First-principles data

Calculations on titanium at an interstitial site (Ti$_\text{i}$) in Si-I (charge +1, spin 3/2, about Td symmetry, nucleus: Si with 4 Si at 2.36 Å, 6.1 Å from the atom with the most spin, mean of 24 alike) with r²SCAN on HSE06 geometries yield a local spin population from Voronoi analysis of 0.008 electrons.
With r²SCAN on HSE06 geometries, we obtain for C on Si's site next to a vacancy of Si in 4H-SiC in P63mc (4H polytype, charge -1, spin 3/2, on the hexagonal site of Si and the quasi-cubic site of Si, about Cs symmetry, nucleus: Si with 4 C at 1.87 to 1.92 Å, 1.88 Å from the atom with the most spin, mean of 2 alike) a local spin population from Voronoi analysis of 0.003 electrons.